| compound | case | theory | remark | result |
|---|---|---|---|---|
| m-hafnium(IV) oxide | defect pair of barium substituting for hafnium and nitrogen substituting for oxygen (BaHf–NO), charge -1, at a 3-fold site of O, C1 symmetry, local vibrational mode: the only one, mainly a stretch of O-N | DFT-r2SCAN | its lab check passed, but had no case like this | isotopic shift in harmonic frequency on replacing the defect's ¹⁴N with ¹⁵N -18.7 cm^-1; harmonic wavenumber shift Δν for ¹⁸O-for-¹⁶O substitution at one oxygen atom 1.50 Å from the defect's nitrogen -14.0 cm^-1 |
| 4H-carborundum | defect pair of the hydrogen interstitial and the nitrogen interstitial (H_i–N_i), 4H polytype, charge +1, Cs symmetry, local vibrational mode: the 4th highest of 5, a bend or wag of H across its bond to C | DFT-r2SCAN | - | harmonic wavenumber shift on replacing ¹²C with ¹³C at a neighboring site 1.09 Å from the defect H atom -1.0 cm^-1 |